Computed values

Q: What does r2SCAN-D4/SMD//B3LYP-D4 with 12 explicit outer waters give for the aqueous equilibrium [Ir(H2O)6]³⁺ + C3H3N2⁻ ⇌ [Ir(C3H4N2)(OH)(H2O)4]²⁺ + H2O (ligand, in any protonation state: imidazole) (remark: the same calculation in ωB97M-V/SMD missed its lab check; the method's mean absolute error on like measurements is 2.9 log units)?
A: The log K for binding at 25 °C is 25.5.

Task: estimate the ωB97M-V/C-PCM//B3LYP-D4 with no outer waters result for the equilibrium between [Co(H2O)6]³⁺ + C10H12N2O8⁴⁻ and [Co(C10H12N2O8)]⁻ + 6 H2O in water (ligand, in any protonation state: ethylenediaminetetraacetate) (remark: the same calculation in ωB97M-V/SMD missed its lab check).
Answer: log K for binding at 25 °C 113.3

Task: estimate the ωB97M-V/SMD//B3LYP-D4 with 12 explicit outer waters result for the aqueous equilibrium [Cu(CN)2(H2O)2]⁻ + CN⁻ ⇌ [Cu(CN)3]²⁻ + 2 H2O (ligand, in any protonation state: cyanide) (remark: this method missed its lab check; the method's mean absolute error on like measurements is 2.5 log units).
Answer: log K for binding at 25 °C 4.4 and standard molar Gibbs energy of reaction at 25 °C -24.9 kJ mol⁻¹

Q: What does ωB97M-V/SMD//B3LYP-D4 with 12 explicit outer waters give for the aqueous equilibrium [Cd(CH2N5)(H2O)5]⁺ + CH2N5⁻ ⇌ [Cd(CH2N5)2(H2O)4] + H2O (ligand, in any protonation state: 5-aminotetrazolate) (remark: this method missed its lab check; the method's mean absolute error on like measurements is 2.5 log units)?
A: The log K for binding at 25 °C is 0.4 and the standard molar Gibbs energy of reaction at 25 °C is -2.2 kJ mol⁻¹.

Task: estimate the ωB97M-V/SMD//B3LYP-D4 with 12 explicit outer waters result for the complexation equilibrium [Co(C5H7O2)(H2O)4]⁺ + C5H7O2⁻ ⇄ [Co(C5H7O2)2(H2O)2] + 2 H2O in water (ligand, in any protonation state: acetylacetonate) (remark: this method missed its lab check; the method's mean absolute error on like measurements is 2.5 log units).
Answer: log K for binding at 25 °C 8.6 and standard molar Gibbs energy of reaction at 25 °C -48.8 kJ mol⁻¹

Task: estimate the DLPNO-CCSD(T)/CBS//B3LYP-D4 plus ωB97M-V/SMD solvation with no outer waters result for the complexation equilibrium [Cd(C2H4NO2)(H2O)4]⁺ + C2H4NO2⁻ ⇄ [Cd(C2H4NO2)2(H2O)2] + 2 H2O in water (ligand, in any protonation state: glycinate) (remark: the same calculation in ωB97M-V/SMD missed its lab check; the method's mean absolute error on like measurements is 9.5 log units).
Answer: log K for binding at 25 °C 10.8

Q: What does PBE0-D3(BJ)/SMD//B3LYP-D4 with no outer waters give for the solution-phase equilibrium C2H8N2 + [Cd(C2H8N2)(H2O)4]²⁺ ⇌ [Cd(C2H8N2)2(H2O)2]²⁺ + 2 H2O (solvent: water) (ligand, in any protonation state: ethylenediamine) (remark: the same calculation in ωB97M-V/SMD missed its lab check; the method's mean absolute error on like measurements is 10.0 log units)?
A: The log K for binding at 25 °C is 10.7.

Task: estimate the LC-ωPBE-D3(BJ)/SMD//B3LYP-D4 with no outer waters result for the binding of C3H2O4²⁻ to [Pt(C3H2O4)(H2O)2] in water to give [Pt(C3H2O4)2]²⁻ and 2 H2O (ligand, in any protonation state: malonate) (remark: the same calculation in ωB97M-V/SMD missed its lab check; the method's mean absolute error on like measurements is 10.4 log units; a structure keeps a stray imaginary mode).
Answer: log K for binding at 25 °C 18.2

Task: estimate the PBE0-D3(BJ)/SMD//B3LYP-D4 with no outer waters result for the aqueous equilibrium [Mo(H2O)6]³⁺ + C4H4O6²⁻ ⇌ [Mo(C4H4O6)(H2O)3]⁺ + 3 H2O (ligand, in any protonation state: L-tartrate) (remark: the same calculation in ωB97M-V/SMD missed its lab check; the method's mean absolute error on like measurements is 10.0 log units).
Answer: log K for binding at 25 °C 18.9

Task: estimate the r2SCAN-D4/SMD//B3LYP-D4 with 12 explicit outer waters result for the conversion of aqueous [Mn(H3SiO4)(H2O)5]⁺ and H3SiO4⁻ into dissolved [Mn(H3SiO4)2(H2O)4] plus H2O (ligand, in any protonation state: silicate) (remark: the same calculation in ωB97M-V/SMD missed its lab check; the method's mean absolute error on like measurements is 2.9 log units).
Answer: log K for binding at 25 °C 1.1

Q: What does r2SCAN-D4/SMD//B3LYP-D4 with 12 explicit outer waters give for the aqueous equilibrium [Au(SO4)(H2O)]⁻ + SO4²⁻ ⇌ [Au(SO4)2]³⁻ + H2O (ligand, in any protonation state: sulfate) (remark: the same calculation in ωB97M-V/SMD missed its lab check; the method's mean absolute error on like measurements is 2.9 log units)?
A: The log K for binding at 25 °C is -4.0.

Q: What does r2SCAN-D4/SMD//B3LYP-D4 with 12 explicit outer waters give for the aqueous equilibrium [Ru(C3H2O4)(H2O)4] + C3H2O4²⁻ ⇌ [Ru(C3H2O4)2(H2O)2]²⁻ + 2 H2O (ligand, in any protonation state: malonate) (remark: the same calculation in ωB97M-V/SMD missed its lab check; the method's mean absolute error on like measurements is 2.9 log units)?
A: The log K for binding at 25 °C is 4.6.